orthorhombic W₂MoCo₃ (Pmm2, no. 25), -1.2% (010) biaxial strain; r2SCAN; density of states within about 0.2 eV of the Fermi level 1.067 states/eV per atom; energy relative to the unstrained cell 2.842 meV/atom; mean in-plane stress, positive in tension -3.040 GPa